{"compound": "Na₄BaSb₂", "space_group": "R-3m", "method": "r²SCAN+rVV10", "ΔHf [eV per atom]": -0.76}
{"compound": "Rb₅AgP₂", "space_group": "P6₃/mmc", "method": "r²SCAN+rVV10 shifted to the HSE06 gap", "theoretical excess of the optical onset over the energy gap [eV]": 0.83, "photon energy hν at the 10 per micron onset of direct absorption [eV]": 2.07, "α_direct at λ = 589 nm [per μm]": 11, "ideal solar cell efficiency η (thickness L = 0.5 μm, direct absorption) [%]": 14.6}
{"compound": "K₂LiVO₄", "space_group": "C2/m", "method": "HSE", "theoretical band gap [eV]": 5.65}
{"compound": "Y₆NS₅", "space_group": "C2/m", "method": "r²SCAN", "Y 4d orbital occupancy per atom": 1.9, "barycentre of the filled part of the Y 4d band referenced to the Fermi energy [eV]": -3.59, "N 2p orbital occupancy per atom": 4.1, "barycentre of the filled part of the N 2p band referenced to the Fermi energy [eV]": -4.08, "S 3p orbital occupancy per atom": 4.6, "barycentre of the filled part of the S 3p band referenced to the Fermi energy [eV]": -5.43}
{"compound": "TlPuO₄", "space_group": "P2₁/c", "method": "r²SCAN+U", "Pu 5f orbital occupancy per atom": 4.8, "plutonium 5f band centre (filled states only, valence band top at zero) [eV]": -1.72, "O 2p orbital occupancy per atom": 4.4, "oxygen 2p band centre (filled states only, valence band top at zero) [eV]": -2.30}
{"compound": "SrRhC₂", "space_group": "Amm2", "method": "r²SCAN", "volume-normalised absorption cross-section of a small spherical particle in water over 400–700 nm [μm²/μm³]": 17, "volume-normalised absorption cross-section of a small spherical particle in water over 700–1350 nm [μm²/μm³]": 4.9}
{"compound": "La₂NI₂F", "space_group": "Ibam", "method": "r²SCAN+rVV10", "cell volume per atom [Å^3/atom]": 26.8}
{"compound": "Tl₃PmSe₃", "space_group": "P2₁/m", "method": "r²SCAN+rVV10 shifted to the HSE06 gap", "remark": "4f levels left out", "theoretical excess of the optical onset over the energy gap [eV]": 0.56, "photon energy hν at the 10 per micron onset of direct absorption [eV]": 2.61, "α_direct at λ = 589 nm [per μm]": 1.8, "ideal solar cell efficiency η (thickness L = 0.5 μm, direct absorption) [%]": 15.1}